1. Zn8SeTe7 (space group Cm), neutral Te vacancy (site 2 of 5), 32-atom cell, from the pure elements: r2SCAN E_f 3.32 eV
2. RhAu2Zn5 (space group Fmmm): PBEsol+DMFT maximum long-time d-shell magnetic moment in the paramagnetic phase 0.042 Bohr magnetons, max. instantaneous d moment 0.993 Bohr magnetons, quasiparticle mass enhancement 1.025
3. HfTiFeIr (space group F-43m), (110) surface, 8.8 Å film: PBEsol N(E) within ~0.2 eV of E_F 0.588 states/eV per atom, largest local magnetic moment (spin contribution) 0.001 Bohr magnetons
4. PbCo2F6 (space group P-31m): PBEsol length of lattice vector a 5.208 angstrom, c lattice constant 5.429 angstrom